non-crystalline In-Ga oxide of metal composition In:Ga = 1:5, Ga atom (neighbours O at 1.81, 1.82, 1.82 and 1.90 Å; nearest metal Ga at 2.67 Å; 2.28 Å from the defect) at interstitial H (charge +1; as a hydroxyl; nearest metals Ga at 2.3 Å, In at 2.6 Å, Ga at 2.7 Å, In at 2.9 Å and In at 2.9 Å)
functional: HSE06 on r2SCAN geometries
remark: such values missed their lab check; a learned potential made the glass; the sign means little, as η is near 1
quadrupole coupling C_Q of ⁷¹Ga: -21.4 MHz
field-gradient asymmetry η: 0.96

amorphous Ga-Zn oxide (Ga:Zn = 5:1), Ga atom (bonded to 4 O; to 5 O without the defect; 3.94 Å from the defect) at interstitial H (charge -1; as a hydroxyl; nearest metals Ga at 2.4 Å, Ga at 2.5 Å, Ga at 2.9 Å, Ga at 3.0 Å and Ga at 3.2 Å)
functional: LAK on r2SCAN geometries
remark: such values missed their lab check; a learned potential made the glass; metals trap two of the electrons; includes a lasting rearrangement of the glass
quadrupole coupling C_Q of ⁷¹Ga: 22.9 MHz

non-crystalline In-Ga oxide of metal composition In:Ga = 1:2, Ga atom (bonded to 4 O; 3.61 Å from the defect) at interstitial H (charge -1; as H on metal; nearest metals Ga at 1.8 Å, In at 2.0 Å, In at 2.1 Å, Ga at 3.0 Å and Ga at 3.6 Å)
functional: r2SCAN
remark: such values missed their lab check; a learned potential made the glass; usually not the lowest form at this charge
quadrupole coupling C_Q of ⁷¹Ga: -15.9 MHz
field-gradient asymmetry η: 0.44

amorphous Ga$_{2}$O$_{3}$, Ga atom (bonded to 4 O at 1.85 to 1.91 Å), defect-free, quenched sample 8
functional: r2SCAN with semicore states
remark: such values missed their lab check; a learned potential made the glass
quadrupole coupling C_Q of ⁷¹Ga: 22.4 MHz

a-InGaZnO (In:Ga:Zn = 2:1:3), Ga atom (bonded to 4 O; 3.94 Å from the defect) at interstitial H (charge -1; as H on metal; nearest metals Zn at 1.7 Å, Zn at 1.9 Å, Zn at 2.5 Å, Zn at 2.8 Å and Zn at 3.1 Å)
functional: LAK on r2SCAN geometries
remark: such values missed their lab check; a learned potential made the glass; usually not the lowest form at this charge; includes a lasting rearrangement of the glass
quadrupole coupling C_Q of ⁷¹Ga: 4.3 MHz

non-crystalline Ga-Zn oxide of metal composition Ga:Zn = 1:5, Ga atom (with a share of the trapped electrons; neighbours O at 1.88, 1.89 and 1.97 Å; nearest metal Zn at 2.38 Å; 4.63 Å from the defect) at an O vacancy holding one H (charge -1; as H on metal; the missing O was bonded to 1 Ga and 3 Zn; nearest metals Ga at 1.7 Å, Zn at 1.8 Å, Zn at 2.3 Å, Zn at 2.6 Å and Zn at 3.1 Å)
functional: r2SCAN
remark: such values missed their lab check; a learned potential made the glass; it may ionize in a larger cell; metals trap two of the electrons, and in HSE06 such forms are almost never as stable as charge +1
quadrupole coupling C_Q of ⁷¹Ga: -24.6 MHz
field-gradient asymmetry η: 0.88

non-crystalline Ga-Zn oxide of metal composition Ga:Zn = 2:1, Ga atom (neighbours O at 1.84, 1.88 and 1.94 Å; H at 1.60 Å; nearest metal Ga at 2.86 Å; 1.6 Å from the defect) at an O vacancy holding two H (charge 0; as two H on metals; the missing O was bonded to 2 Ga and 1 Zn; nearest metals Ga at 2.0 Å, Zn at 2.0 Å, Ga at 2.3 Å, Ga at 3.2 Å and Ga at 3.2 Å)
functional: r2SCAN
remark: such values missed their lab check; a learned potential made the glass
quadrupole coupling C_Q of ⁷¹Ga: -16.8 MHz
field-gradient asymmetry η: 0.56

amorphous Ga-Zn oxide (Ga:Zn = 1:1), Ga atom (bonded to 4 O; 2.73 Å from the defect) at an O vacancy (charge +2; the missing O was bonded to 2 Ga and 1 Zn; nearest metals Ga at 1.7 Å, Ga at 2.0 Å, Zn at 2.3 Å, Ga at 2.6 Å and Ga at 2.7 Å)
functional: r2SCAN
remark: such values missed their lab check; a learned potential made the glass
quadrupole coupling C_Q of ⁷¹Ga: -19.8 MHz
field-gradient asymmetry η: 0.83

a-InGaZnO (In:Ga:Zn = 2:3:1), Ga atom (bonded to 4 O; 3.87 Å from the defect) at interstitial H (charge -1; as H on metal; nearest metals In at 1.8 Å, Zn at 1.9 Å, Ga at 2.3 Å, In at 2.6 Å and In at 3.5 Å)
functional: r2SCAN
remark: such values missed their lab check; a learned potential made the glass; usually not the lowest form at this charge; includes a lasting rearrangement of the glass
quadrupole coupling C_Q of ⁷¹Ga: 16.3 MHz
field-gradient asymmetry η: 0.37

a-InGaZnO (In:Ga:Zn = 1:4:1), Ga atom (bonded to 4 O; 3.40 Å from the defect) at an O vacancy holding one H (charge -1; as H on metal; the missing O was bonded to 1 In, 1 Ga and 2 Zn; nearest metals Zn at 1.9 Å, Zn at 2.0 Å, Ga at 2.2 Å, In at 2.2 Å and Ga at 3.4 Å)
functional: r2SCAN
remark: such values missed their lab check; a learned potential made the glass; metals trap two of the electrons, and in HSE06 such forms are almost never as stable as charge +1; includes a lasting rearrangement of the glass; the sign means little, as η is near 1
quadrupole coupling C_Q of ⁷¹Ga: -7.9 MHz
field-gradient asymmetry η: 0.91

amorphous In-Ga-Zn oxide (In:Ga:Zn = 3:1:1), Ga atom (bonded to 5 O; to 6 O without the defect; 2.26 Å from the defect) at an O vacancy (charge 0; the missing O was bonded to 1 In and 2 Ga; nearest metals In at 1.4 Å, Ga at 1.8 Å, Ga at 2.3 Å, In at 3.5 Å and In at 3.5 Å)
functional: LAK on r2SCAN geometries
remark: such values missed their lab check; a learned potential made the glass; it may ionize in a larger cell
quadrupole coupling C_Q of ⁷¹Ga: 19.2 MHz

amorphous In-Ga-Zn oxide (In:Ga:Zn = 3:2:1), Ga atom (bonded to 4 O; 3.48 Å from the defect) at an O vacancy (charge 0; the missing O was bonded to 1 In, 1 Ga and 1 Zn; nearest metals Zn at 1.5 Å, Ga at 1.7 Å, In at 2.5 Å, In at 3.1 Å and Ga at 3.4 Å)
functional: HSE06 on r2SCAN geometries
remark: such values missed their lab check; a learned potential made the glass; the sign means little, as η is near 1
quadrupole coupling C_Q of ⁷¹Ga: -23.8 MHz

a-InGaZnO (In:Ga:Zn = 1:3:2), Ga atom (bonded to 4 O; 3.80 Å from the defect) at an O vacancy with one H 3.9 Å away (charge -1; as H on metal; the missing O was bonded to 1 Ga and 3 Zn; the metals nearest to the vacant site are Ga at 1.6 Å, Zn at 1.6 Å, Ga at 2.0 Å, Ga at 3.2 Å and Ga at 3.3 Å)
functional: r2SCAN
remark: such values missed their lab check; a learned potential made the glass; it may ionize in a larger cell; metals trap two of the electrons, and in HSE06 such forms are almost never as stable as charge +1; the sign means little, as η is near 1
quadrupole coupling C_Q of ⁷¹Ga: -17.0 MHz
field-gradient asymmetry η: 0.98

amorphous Ga-Zn oxide (Ga:Zn = 1:2), Ga atom (bonded to 4 O; 2.46 Å from the defect) at interstitial H (charge +1; as a hydroxyl; nearest metals Zn at 2.3 Å, Zn at 2.4 Å, Ga at 2.5 Å, Zn at 2.5 Å and Zn at 2.5 Å)
functional: r2SCAN
remark: such values missed their lab check; a learned potential made the glass
quadrupole coupling C_Q of ⁷¹Ga: -12.4 MHz
field-gradient asymmetry η: 0.43

a-InGaZnO (In:Ga:Zn = 1:3:6), Ga atom (bonded to 4 O at 1.83 to 1.92 Å), defect-free, quenched sample 8
functional: r2SCAN with semicore states
remark: such values missed their lab check; a learned potential made the glass
quadrupole coupling C_Q of ⁷¹Ga: 17.2 MHz

a-InGaZnO (In:Ga:Zn = 10:1:1), Ga atom (bonded to 4 O; 2.31 Å from the defect) at interstitial H (charge -1; as H on metal; nearest metals In at 1.9 Å, In at 2.1 Å, Ga at 2.3 Å, Ga at 2.6 Å and In at 2.8 Å)
functional: r2SCAN
remark: such values missed their lab check; a learned potential made the glass; usually not the lowest form at this charge
quadrupole coupling C_Q of ⁷¹Ga: 14.6 MHz
field-gradient asymmetry η: 0.13